First-principles data

Calculations on the reaction Ti(CH3NCH2)(N(CH3)2)Cl2* → Ti(N(CH3)2)Cl2* + CH3NCH2* on Si-terminated C49-TiSi2(021) (axes a < c < b) with rev-vdW-DF2 (remark: this method puts whole depositions too far uphill) yield a reaction energy (each species adsorbed separately) of 0.23 eV.
Calculations on N₂O* → N₂* + O*, Ir(111), 2.5 Me-amd nm⁻² precoverage (1.61 nm² cell, Me-amd: N,N'-dimethylacetamidinate) with RPBE//rev-vdW-DF2 (remark: not checked against measurements) yield a reaction energy (each species adsorbed separately) of -1.94 eV.
Calculations on bond cleavage in adsorbed N(CH₃)₂ yielding CH₃NCH₂* + H* on the Mo/Si termination of tetragonal MoSi₂(110) with r²SCAN+rVV10//rev-vdW-DF2 (remark: not checked against measurements) yield a reaction energy (each species adsorbed separately) of -0.47 eV.
With RPBE//r²SCAN+rVV10, we obtain for the etch step (*Ge)2(*SiF)SiF + F(g) → (*Ge)(*SiF)SiF2 + *Ge• (F• breaking the Si-Ge back bond, from the Si side; Ge in place of two of the site's Si neighbours) on Si(100)-(2×1) surface with every surface dimer terminated by one F per atom (simulation cell with a 1.18 nm² cross-section parallel to the surface) (remark: not checked against measurements; its electronic state is in doubt) a reaction energy (from the separated reactants to the product) of -3.55 eV.
Calculations on *AlHCl → *AlCl + *H on NiAl(100) (Al-terminated) with optB88-vdW//rev-vdW-DF2 (remark: this method puts whole depositions too far uphill) yield a reaction energy (each species adsorbed separately) of -0.34 eV.
Calculations on the reaction Al(CH3O)Cl* → Al(CH3O)* + Cl* on Al-terminated D023-ZrAl3(110) with RPBE//rev-vdW-DF2 (remark: this method puts whole depositions too far uphill) yield a reaction energy (each species adsorbed separately) of 0.55 eV.
With RPBE//r²SCAN+rVV10, we obtain for the etch step *CoF + *F → CoF2(g) (the Co is an adatom, and takes F from the terrace) on Co(0001) with 1.2×10¹⁴ F/cm² on its terrace (simulation cell with a 0.84 nm² cross-section parallel to the surface) (remark: not checked against measurements; the initial surface has a lower form) a reaction energy (to the adsorbed product in its lowest form found) of 0.04 eV.
Calculations on the conversion of adsorbed RuCl₂(CO)₃ and adsorbed hydrogen into adsorbed RuCl(CO)₃ and adsorbed HCl on Al/Ru-terminated RuAl(110) with r²SCAN+rVV10//rev-vdW-DF2 (remark: this method puts whole depositions too far uphill; the slab's lower magnetic state isn't used) yield a reaction energy (each species adsorbed separately) of 0.99 eV.
With r²SCAN+rVV10//rev-vdW-DF2, we obtain for the reaction Ni(tmeda)Cl2* + SiH3* → Ni(tmeda)Cl* + SiH3Cl* on Ni/Si-terminated NiSi(010) (axes b < a < c) (tmeda: tetramethylethylenediamine) (remark: this method puts whole depositions too far uphill; a pose with a barely broken bond is lower) a reaction energy (each species adsorbed separately) of -0.21 eV.
Calculations on the reaction HCO* → CH* + O* on Si-terminated Mo5Si3(110) with rev-vdW-DF2 (remark: not checked against measurements) yield a reaction energy (each species adsorbed separately) of -1.46 eV.
Calculations on the reaction H* + H* → H2(g) (recombinative desorption) at neighbouring atoms of two dimers in one row (Si-H and Si-H) on H-terminated Ge(001)-(2×1) with Si as the outermost atomic layer (cell cross-section 2.56 nm² parallel to the surface) with r²SCAN+rVV10 (remark: not checked against measurements) yield a reaction energy (to the separated products) of 2.28 eV, a reaction energy (to the adsorbed products, before desorption) of 2.24 eV and a desorption energy of the gaseous product of 0.04 eV.
With HSE06-D3(BJ)//r²SCAN+rVV10, we obtain for the reaction O-Zr(C5H5)(NMe2)2* + OH → O-Zr(C5H5)(NMe2)(NMeCH2)* + H2O (hydrogen abstraction by a radical; following O-H* + ZrCp(NMe2)3 → O-Zr(C5H5)(NMe2)2* + HNMe2; the grafted Zr is bonded to one O of the surface) on α-cristobalite SiO₂(101) surface with 4.9 single silanol groups/nm² (calculated in a cell of 1.63 square nanometers) (remark: not checked against measurements) a reaction energy (from the separated reactants to the separated products) of -1.24 eV.
Calculations on the reaction cyclo[CH2CH2CH2CHCH2CH2CHCH]* → cod* + H* on Al/Cu-terminated η2-CuAl(001) (axes b < c < a) (cod: 1,5-cyclooctadiene) with RPBE//rev-vdW-DF2 (remark: not checked against measurements) yield a reaction energy (each species adsorbed separately) of 0.16 eV.
With rev-vdW-DF2, we obtain for decomposition of adsorbed CCCHCHCO to adsorbed CHCHCC and adsorbed CO on the Rh(100) surface (remark: not checked against measurements) a reaction energy (each species adsorbed separately) of -0.46 eV.
With r²SCAN on r²SCAN+rVV10 geometries, we obtain for the reaction As-Se + HCl → As-Cl + H-Se of one molecule with one As-Se bond in As₂Se₃ glass (lowest value found among bonds of this type) (remark: the same calculation in r2SCAN+rVV10 missed its lab check on reaction energies; a learned potential made the glass) a reaction energy (from the free gas and the empty glass, negative if favourable) of 0.03 eV.
Calculations on the ligand transfer F* + SiHCl3 → Cl* + SiHFCl2, which hands Cl to a top Zn atom (originally bonded to 4 F and 1 O) on fluorinated (101̄0)-oriented wurtzite ZnO, fluorine areal density 11.9×10¹⁴ cm⁻² (simulation cell with a 1.34 nm² cross-section parallel to the surface) with r²SCAN+rVV10 (remark: not checked against measurements; the ligand ends on another atom; the surface is metastable, as it has a lower form) yield a reaction energy (from the separated reactants to the separated products) of -1.09 eV.